{"compound": "Sr3AlN3", "space_group": "P63/m", "method": "r2SCAN meta-GGA", "magnitude of CQ(Al) [MHz]": 24.6, "max. NQR freq. (Al) [MHz]": 7.39, "electric field gradient (EFG) Vzz at nitrogen nuclei [×10²¹ V/m²]": -2.09, "η of the EFG at N": 0.23, "magnitude of CQ(N) [MHz]": 1.03, "max. NQR freq. (N) [MHz]": 0.835}
{"compound": "Cu2GeTe2S", "space_group": "Imm2", "method": "r2SCAN meta-GGA", "second-order elastic constant C44 [GPa]": 37.2, "second-order elastic constant C55 [GPa]": 36.1, "second-order elastic constant C66 [GPa]": 19.1}
{"compound": "Cu2HgSnSe2S2", "space_group": "C2", "method": "HSE06 hybrid DFT", "calculated minimum direct band gap [eV]": 0.51, "calculated fundamental gap including spin–orbit effects [eV]": 0.48, "calculated lowest direct bandgap including spin-orbit interaction [eV]": 0.48}
{"compound": "Cu2ZnF6", "space_group": "Pnnm", "method": "r2SCAN meta-GGA", "formation enthalpy [eV atom⁻¹]": -2.04}
{"compound": "BiTiS2", "space_group": "P3m1", "method": "r2SCAN+rVV10", "real part of the dielectric constant at a wavelength of 633 nm": -1.6, "imaginary relative permittivity (2nk) at 633 nm": 9.6}
{"compound": "La5Cu5O13", "space_group": "P4/m", "method": "r2SCAN meta-GGA", "second-order elastic constant C11 [GPa]": 231, "second-order elastic constant C12 [GPa]": 124, "second-order elastic constant C13 [GPa]": 107, "second-order elastic constant C33 [GPa]": 318, "second-order elastic constant C44 [GPa]": 70.9, "second-order elastic constant C66 [GPa]": 69.4}
{"compound": "CsClF4", "space_group": "I4/mcm", "method": "r2SCAN+SOC", "valence-band spin splitting Δv [meV]": 0.00, "valence-band spin-splitting strength αv [eV Å]": 0.00, "energy separation of the spin-split conduction bands [meV]": 0.00, "spin-splitting parameter α of the conduction band [eV Å]": 0.00}
{"compound": "RbIn3S5", "space_group": "P2/m", "method": "r2SCAN+rVV10", "average volume of rubidium atoms by Bader partitioning [Å³]": 27.9, "average volume of indium atoms by Bader partitioning [Å³]": 16.0, "average volume of sulfur atoms by Bader partitioning [Å³]": 29.0}
{"compound": "Ti8Cu3Ag", "space_group": "P4/mmm", "method": "r2SCAN meta-GGA", "second-order elastic constant C11 [GPa]": 212, "second-order elastic constant C12 [GPa]": 65.6, "second-order elastic constant C13 [GPa]": 112, "second-order elastic constant C33 [GPa]": 168, "second-order elastic constant C44 [GPa]": 88.4, "second-order elastic constant C66 [GPa]": 41.9}
{"compound": "NaSr2AcTe4", "space_group": "P2/m", "method": "r2SCAN+rVV10", "conduction-band density-of-states effective mass [mₑ]": 0.63, "CB effective density of states at 300 K [per cm³]": 1.3e+19, "energy distance from the lowest conduction band to the next [eV]": 1.75, "hole effective mass mh* [mₑ]": 0.96, "valence band DOS mass [mₑ]": 1.3, "hole effective density of states (Nv) at 300 K [per cm³]": 3.8e+19}
{"compound": "K4U3TiS8", "space_group": "R-3m", "method": "r2SCAN+rVV10", "average Bader charge of K [e]": 0.80, "average Bader charge of U [e]": 1.95, "average Bader charge of Ti [e]": 1.55, "average Bader charge of S [e]": -1.32}
{"compound": "Ba2Pd3CuSn4", "space_group": "P-4m2", "method": "r2SCAN meta-GGA", "absorption cross section per unit volume of a small sphere in water from 400 to 700 nm [μm²/μm³]": 32, "absorption cross section per unit volume of a small sphere in water from 700 to 1350 nm [μm²/μm³]": 5.5}
{"compound": "BaNiIrSi2", "space_group": "I-4m2", "method": "r2SCAN meta-GGA", "formation enthalpy [eV atom⁻¹]": -0.69}
{"compound": "K2RuF8", "space_group": "C2/m", "method": "r2SCAN meta-GGA", "mean Ru spin moment together with the spin it induces in its surroundings [μB]": 2}
{"compound": "NdVO4", "space_group": "I41/amd", "method": "r2SCAN meta-GGA", "ratio of bulk modulus to shear modulus": 2.98, "longitudinal sound velocity vL [km/s]": 6.11, "shear sound velocity [km/s]": 2.94, "average acoustic velocity [km/s]": 3.31, "Debye characteristic temperature [K]": 404, "lower limit of lattice thermal conductivity [W/m·K]": 1.1}
{"compound": "YbNb2O6", "space_group": "C2/m", "method": "r2SCAN meta-GGA", "saturation magnetic polarisation Js [T]": 0.002, "P(EF) [%]": -87}
{"compound": "Sr3Ni2Ir7", "space_group": "R-3m", "method": "r2SCAN meta-GGA", "minimum Ni–Ir interatomic distance [Å]": 2.50, "smallest iridium–iridium separation d_min [Å]": 2.66, "minimum Sr–Ni interatomic distance [Å]": 3.09, "minimum Sr–Ir interatomic distance [Å]": 3.14}
{"compound": "BaSn2", "space_group": "Fd-3m", "method": "r2SCAN meta-GGA", "reflectance at a wavelength of 450 nm [%]": 50, "reflectance at a wavelength of 550 nm [%]": 58, "reflectance at a wavelength of 633 nm [%]": 68, "reflectance at a wavelength of 650 nm [%]": 68}
{"compound": "Ag13Sb2", "space_group": "P-1", "method": "r2SCAN meta-GGA", "smallest silver–silver separation d_min [Å]": 2.85, "minimum Ag–Sb interatomic distance [Å]": 2.93}
{"compound": "CsNaWBr6", "space_group": "P-31c", "method": "r2SCAN+U+rVV10", "energy above the hull (EAH) [meV atom⁻¹]": 77, "ρ_calc [g/cc]": 3.93}
{"compound": "Li3CuZr2S6", "space_group": "C2/m", "method": "r2SCAN shifted to the HSE06 gap", "calculated absorption onset relative to the band gap [eV]": 0.41, "lowest photon energy with direct absorption coefficient α_dir ≥ 10 μm⁻¹ [eV]": 2.06, "589 nm absorption coefficient due to k-conserving transitions [per μm]": 19, "ideal PCE at 0.5 μm absorber thickness (direct transitions only) [%]": 20.3}
{"compound": "Li2TlHgF8", "space_group": "I-4m2", "method": "r2SCAN meta-GGA", "me* in the ab plane [mₑ]": 8.9}
{"compound": "Y2Au4Zn3", "space_group": "Cmce", "method": "r2SCAN meta-GGA", "plasma frequency [eV]": 3.53, "vF,rms [×10⁵ m/s]": 4.41, "λ × ρ0 [×10⁻¹⁶ Ω m²]": 18.9, "smallest principal plasma frequency [eV]": 3.26, "plasma frequency along the direction where it is highest [eV]": 3.96, "resistivity–mean free path product along the best axis [×10⁻¹⁶ Ω m²]": 16.0}
{"compound": "V2Mo4Ge3C3", "space_group": "C2/c", "method": "r2SCAN meta-GGA", "(ρλ)_max (worst transport axis) [×10⁻¹⁶ Ω m²]": 18.1}
{"compound": "ScGaCr2O6", "space_group": "R3", "method": "HSE06 hybrid DFT", "largest absolute integrated magnetization in any Cr atomic sphere [μB]": 2.48}
{"compound": "Sr8PtAu2", "space_group": "C2/m", "method": "r2SCAN meta-GGA", "5d orbital population per Pt atom (occupied states)": 9.6, "Pt 5d-band center vs. EF (occupied states) [eV]": -3.15, "5d orbital population per Au atom (occupied states)": 9.9, "Au 5d-band center vs. EF (occupied states) [eV]": -4.80}
{"compound": "Y6CuAu5", "space_group": "Cmmm", "method": "r2SCAN meta-GGA", "bare Drude plasma energy [eV]": 4.74, "smallest eigenvalue of the unscreened plasma frequency tensor [eV]": 4.61, "lowest plasmon frequency [eV]": 12.04, "localized surface plasmon resonance quality factor −ε1/ε2 at 633 nm": 0.63, "solar energy absorption of an opaque layer [%]": 38, "T_lum (film thickness 10 nm) [%]": 55}
{"compound": "RuBr4", "space_group": "Cmmm", "method": "r2SCAN+rVV10", "VB1–VB2 splitting in the spin channel of the VBM [eV]": 0.00}
{"compound": "VGa", "space_group": "P21/m", "method": "r2SCAN meta-GGA", "average volume of vanadium atoms by Bader partitioning [Å³]": 12.1, "average volume of gallium atoms by Bader partitioning [Å³]": 16.6}
{"compound": "CeP6N12H4", "space_group": "Fmm2", "method": "HSE06 hybrid DFT", "calculated minimum direct band gap [eV]": 0.56}
{"compound": "Cs2TlInF6", "space_group": "Fm-3m", "method": "r2SCAN meta-GGA", "average Bader charge of Cs [e]": 0.92, "average Bader charge of Tl [e]": 0.89, "average Bader charge of In [e]": 2.16, "average Bader charge of F [e]": -0.82}
{"compound": "Mg4ZrN4", "space_group": "P-1", "method": "GW (G0W0 from r2SCAN)", "calculated energy band gap [eV]": 2.65}